Calculated properties

| compound | symmetry | theory | remark | formation energy [eV per atom] | lab value |
|---|---|---|---|---|---|
| I6 Mn1 Rb2 | Fm-3m | r2SCAN+rVV10 | - | -1.30 | - |
| ordered Cs1.5K0.5AgSb0.5As0.5 | Pm | MACE-MPA-0 (machine-learned potential) | - | -0.38 | - |
| Ge6 Se5 Te1 | Cm | rev-vdW-DF2 | doubtful: it includes the strain energy of another functional's geometry | -0.25 | - |
| Al1 O3 Y1 | Imma | MACE-MPA-0 (machine-learned potential) | - | -3.43 | Al1 O3 Y1 (perovskite, Pnma): formation enthalpy -1813.4 kJ/mol, or -3.7589 eV/atom (298 K) |
| Au3SnSb2 | I4/mmm | r2SCAN+SOC | doubtful: it includes the strain energy of another functional's geometry | -0.05 | - |
| Cd2 Mg1 Te3 | Cc | PET-OMat-S (machine-learned potential) | - | -0.60 | - |
| Ba1 Ga2 Ir1 Pt1 | P4/nmm | r²SCAN | - | -0.73 | - |
| TiAl3Co2Cu4 | Amm2 | r²SCAN | - | -0.37 | - |
| B1 Ga1 Mn1 | Cmmm | MACE-MPA-0 (machine-learned potential) | - | -0.34 | - |
| Co3 Ni2 Si5 | P4/mmm | PET-OMat-S (machine-learned potential) | - | -0.36 | - |
| SrThBr6 | Pmma | r2SCAN+rVV10 | doubtful: it includes the strain energy of another functional's geometry | -2.35 | - |
| ordered Mg0.75Hg0.25Te0.25Se0.75 | R3m | MS2 | doubtful: it includes the strain energy of another functional's geometry | -0.98 | - |